Simulation summary

When an isolated slab with 6 metal-atom layers built from bulk P42/nmc HfO2 in the (101) orientation (indexed on a 3.6 × 3.6 × 5.2 Å cell, 1×2 cell, bare, doped with 2 Al for Hf and 1 O vacancy per 89 Å² cell, dopants in the second cation layer) is calculated with one-shot HSE06 on r2SCAN+rVV10 orbitals and geometries (remark: not checked against measurements; the doped film is only metastable), the solution energy (taking up corundum and giving off monoclinic HfO2) is 0.156 eV per Al.